Calculated properties

G0W0@r2SCAN (with r2SCAN's spin-orbit coupling added) gives Ag₁₂Cs₂Te₇ (space group P-3) a minimum vertical band gap from one-shot GW with spin-orbit coupling of 0.91 eV and a calculated difference between the direct and fundamental band gaps (G0W0+SOC) of 0.00 eV. G0W0@r2SCAN (with r2SCAN's spin-orbit coupling added) gives ordered PtSe₀.₅S₀.₅ (space group P-4m2) a minimum vertical band gap from one-shot GW with spin-orbit coupling of 1.10 eV and a calculated difference between the direct and fundamental band gaps (G0W0+SOC) of 0.00 eV. G0W0@r2SCAN (with r2SCAN's spin-orbit coupling added) gives AuCsNa₂S₂ (space group Pnnm) a minimum vertical band gap from one-shot GW with spin-orbit coupling of 3.89 eV and a calculated difference between the direct and fundamental band gaps (G0W0+SOC) of 0.06 eV. G0W0@r2SCAN (with r2SCAN's spin-orbit coupling added) gives N₃WY (space group C2/c) a minimum vertical band gap from one-shot GW with spin-orbit coupling of 3.62 eV and a calculated difference between the direct and fundamental band gaps (G0W0+SOC) of 0.15 eV. G0W0@r2SCAN (with r2SCAN's spin-orbit coupling added) predicts that GeO₅Pb₃ (space group P2₁) has a minimum vertical band gap from one-shot GW with spin-orbit coupling of 3.79 eV and a calculated difference between the direct and fundamental band gaps (G0W0+SOC) of 0.07 eV. G0W0@r2SCAN gives tricalcium aluminate (space group R-3m) a minimum vertical band gap from one-shot GW with spin-orbit coupling of 5.86 eV and a calculated difference between the direct and fundamental band gaps (G0W0+SOC) of 0.07 eV. G0W0@r2SCAN (with r2SCAN's spin-orbit coupling added) predicts that In₂Mg₃Se₆ (space group R-3m) has a minimum vertical band gap from one-shot GW with spin-orbit coupling of 1.95 eV and a calculated difference between the direct and fundamental band gaps (G0W0+SOC) of 0.00 eV. G0W0@r2SCAN (with r2SCAN's spin-orbit coupling added) gives Bi₃InS₆ (space group P2₁/m) a minimum vertical band gap from one-shot GW with spin-orbit coupling of 1.49 eV and a calculated difference between the direct and fundamental band gaps (G0W0+SOC) of 0.00 eV.